* amorphous InGaZnO4 (cooled at 3 K/ps), O atom (bonded to 1 In, 1 Ga and 1 Zn at 1.83 to 2.08 Å), defect-free, quenched sample 2: r²SCAN with semicore states (remark: such values missed their lab check; a learned potential made the glass) ¹⁷O quadrupolar coupling constant C_Q 4.56 MHz